Simulation summary

low quartz (SiO₂), defect pair of nitrogen at the oxygen position and interstitial fluorine, charge +1, spin 1/2, about C1 symmetry, nucleus: F with 1 N at 1.33 Å, part of the defect, 1.33 Å from the atom with the most spin by hybrid DFT (HSE06) → net spin on the atom (in its Voronoi cell) 0.145 electrons, net s spin on the atom (in its PAW sphere) 0.002 electrons, net p spin on the atom (in its PAW sphere) 0.130 electrons
low-density amorphous InGaZnO₄ (5.24 g/cm³), O atom (bonded to 1 Ga and 2 Zn; 3.85 Å from the defect) at interstitial H (charge -1; as a hydroxyl; nearest metals Zn at 2.4 Å, Zn at 2.4 Å, Ga at 2.6 Å, In at 2.9 Å and In at 3.5 Å) by LAK on r2SCAN geometries (remark: such values missed their lab check; a learned potential made the glass; it may ionize in a larger cell; metals trap two of the electrons, and in HSE06 such forms are almost never as stable as charge +1) → quadrupole coupling C_Q of ¹⁷O 4.77 MHz
monoclinic HfO₂ (space group #14), manganese at the hafnium position, ground-state structure at each charge state q by hybrid DFT (HSE06) (remark: the supercell may bias an open shell's anisotropy; it may have changed its form; not checked against measurements) → transition level above the valence band top at -2% biaxial strain in the (001) plane (-1/-2) 3.199 eV
AlCl₃/Mo(321) adsorption system by rev-vdW-DF2 (remark: some starts fell apart, so it may be short-lived) → shortest bond from adsorbate Al to surface Mo 2.59 Å, shortest bond from adsorbate Cl to surface Mo 2.60 Å, longest Al-Cl bond length within the adsorbate 2.39 Å
Si₃N₄ (amorphous, 4.3 F and 4.3 NH per nm² of surface), reaction HfCl4 → HfCl3* + Cl* (opening one of the surface's Si-N bonds), A = 1.16 nm², P = 10 Pa by transition-state theory on rev-vdW-DF2//r2SCAN+rVV10 (remark: this method missed its lab check on sticking probabilities; its edge-sharing tetrahedra may be unusually reactive; one patch of a glass that a learned potential made; the saddle covers only part of the step; the slab has a lower form; with estimated vibrations) → log10 of the rate constant of the reaction from the adsorbed state in s⁻¹ (250 °C) 1.2
elementary step O₂* → 2O* on Ru(0001) in the presence of 5.9 C₂H₅* per nm², slab cell with a surface area of 1.02 nm² by optB88-vdW//rev-vdW-DF2 (remark: the same calculation in rev-vdW-DF2 missed its lab check on clean surfaces' barriers; no saddle was found on the path) → energy of the proposed path's top above the separately adsorbed products 3.82 eV
Si(100)-(2×1), with one H on each dimer atom, reaction Si-H* + AlCl3 → Si-AlCl2* + HCl (ligand exchange on a hydrogen-ended surface), 1.18 nm² cell by transition-state theory on rev-vdW-DF2//r2SCAN+rVV10 (remark: not checked against measurements; the products lie above the transition state) → log10 of the rate constant of crossing the barrier in s⁻¹ (from the adsorbed state, 300 °C) 1.2, log10 of the rate constant of crossing the barrier in s⁻¹ (from the adsorbed state, 400 °C) 2.9
Al₃Li (space group #221), missing aluminum atom by PBEsol + dilute-defect thermodynamics (remark: the same calculation in r2SCAN missed its lab check on diffusion in compounds) → effective (Arrhenius) formation energy at 300 °C (stoichiometric crystal) 0.97 eV, effective (Arrhenius) formation energy at 300 °C (0.2 at.% excess Al) 0.99 eV, effective (Arrhenius) formation energy at 300 °C (0.2 at.% excess Li) 0.96 eV
(112̄0) surface of α-AlF₃, reaction Al(NMe2)* + 2 F* → Al vacancy + AlF2(NMe2)(g) at a top Al atom (originally bonded to 5 F), 1.39 nm² slab cell by ωB97M-V//r2SCAN+rVV10 (remark: not checked against measurements) → desorption energy of the etch product 4.32 eV
freestanding (101)-oriented ZrO₂ thin film 8 cation layers thick, cut from the ferroelectric orthorhombic Pca2_1 phase, c-axis polarization, per 37 Å² cell: 1 extra OH⁻ on the positive side, 1 extra H⁺ on the negative side by one-shot HSE06 on r2SCAN+rVV10 orbitals and geometries (remark: not checked against measurements) → surface energy (mean of both faces, relative to the crystal and free H2O at 0 K) 1.16 J/m², energy relative to the bulk monoclinic (P21/c) phase and free H2O at 0 K 396.5 meV per cation, energy of the crystal that it was cut from relative to the bulk monoclinic (P21/c) phase 62.4 meV per cation, energy change from the bare film (per pair of charges put on the faces, taking up H2O, negative if favorable) -2.894 eV